Crystal & System & Functional & Remark & Result \\
\hline
monoclinic Ga$_{2}$O$_{3}$ & germanium–titanium complex ($\mathrm{Ge_{Ga}}$–$\mathrm{Ti_{Ga}}$), charge +1, spin 1/2, on the Ga site with 4 O at a mean 1.84 Å and the Ga site with 6 O at a mean 2.00 Å, about C1 symmetry, nucleus: Ge with 4 O at 1.75 to 1.77 Å, part of the defect, 3.34 Å from the atom with the most spin & HSE & - & quadrupole coupling eQVzz/h of ⁷³Ge 20.3 MHz; field-gradient asymmetry η 0.88; net spin on the atom (in its Voronoi cell) 0.004 electrons; net s spin on the atom (in its PAW sphere) 0.003 electrons; net p spin on the atom (in its PAW sphere) 0.002 electrons \\
Al1 N1 & germanium–magnesium complex ($\mathrm{Ge_{Al}}$–$\mathrm{Mg_{Al}}$), charge -1, spin 1/2, about C1 symmetry, nucleus: Ge with 4 N at 1.90 to 2.00 Å, part of the defect and with the most spin & DD-PBE0 on HSE06 geometries & this charge is never the stable one & quadrupole coupling eQVzz/h of ⁷³Ge 42.5 MHz; net spin on the atom (in its Voronoi cell) 0.277 electrons \\